{"compound": "orthorhombic YThB2N2", "space_group": "Amm2", "method": "r²SCAN", "density [g/cm³]": 8.08, "energy above competing phases [meV/atom]": 31, "cohesive energy [eV/atom]": 6.72, "states at Fermi level [per eV per atom]": 0.17}
{"compound": "orthorhombic Y5GaGe2", "space_group": "Cmcm", "method": "r²SCAN", "formation energy [eV per atom]": -0.82}